| formula | space group | method | average Ta-site bond length (3 nearest neighbors) [Å] |
|---|---|---|---|
| TaMoCr2C2 | Pm | r²SCAN | 2.136 |